Computed values

HSE06 on r2SCAN geometries predicts that zinc-blende SiC (3C, F-43m) with 3.12% Pb substitution on the C sublattice (1.5×10²¹ dopants/cm³) (neutral dopants arranged periodically, fixed undoped r2SCAN cell, without spin-orbit interaction) (remark: not checked against measurements; the valence band edge is ill-defined) has a calculated average energy of the next-to-lowest dopant band within the band gap, referenced to the valence-band maximum of 1.14 eV, a calculated lower edge of the second-lowest in-gap impurity band relative to the valence band maximum of 0.95 eV, a calculated top of the second-lowest impurity band in the gap above the valence band edge of 1.29 eV, a filling fraction of the second-lowest in-gap impurity band of 100 %, a Pb projection of the second impurity band up from the bottom of the gap of 31 % and a share on Pb's neighbours of the second-lowest impurity band in the gap of 21 %.